First-principles data

According to r²SCAN, V3Sb2S6 (space group P6_3/mcm, #193) has a states at Fermi level with spin-orbit coupling of 0.25 per eV per atom.

At the r²SCAN level, ZnPdNd (space group P-62m, #189) shows a mean Bader basin volume (Nd) of 20.2 Å³, a mean Bader basin volume (Pd) of 24.1 Å³ and a mean Bader basin volume (Zn) of 18.3 Å³.

According to r²SCAN, GaPd2Ba2 (space group C2/c, #15) has a volume of 26.5 Å³ per atom.

At the r²SCAN level, Sn2AgSr8 (space group C2/m, #12) shows a calculated band gap with spin-orbit coupling of 0.00 eV.

At the r²SCAN level, Sn2ZnCa3 (space group Pnma, #62) shows a states at the Fermi level per eV per atom of its element (Ca 3d) of 0.38, a states at the Fermi level per eV per atom of its element (Zn 3d) of 0.009, a states at the Fermi level per eV per atom of its element (Sn 5s) of 0.007 and a states at the Fermi level per eV per atom of its element (Sn 5p) of 0.40.

According to r²SCAN, PtNb6Sb (space group Pm-3, #200) has a volume of 17.9 Å³ per atom.

According to r²SCAN, Mn2WGa (space group Fm-3m) has a calculated band gap of 0.00 eV.

According to r²SCAN, IrBiSr2O6 (space group R-3, #148) has a mean electron mass of 6.60 electron masses.

According to r²SCAN, Hf2Ru3Al (space group P4/mmm) has a mean Bader charge (Hf) of 1.58 e, a mean Bader charge (Ru) of -1.63 e and a mean Bader charge (Al) of 1.75 e.

At the r²SCAN level, ordered Sn0.25Ge0.75O2 (space group Immm, #71) shows a hole mass (along c) of 1.3 m_e, a hole mass (along b) of 1.3 m_e and a hole mass (along a) of 1.9 m_e.

According to r²SCAN, Zn2Er (space group Imma, #74) has an elastic constant (C11) of 163 GPa, an elastic constant (C12) of 37.7 GPa, an elastic constant (C13) of 49.8 GPa, an elastic constant (C22) of 133 GPa, an elastic constant (C23) of 50.3 GPa and an elastic constant (C33) of 128 GPa.

According to r²SCAN, GeSeF (space group C2/m, #12) has a r2SCAN gap without the coupling of 1.81 eV.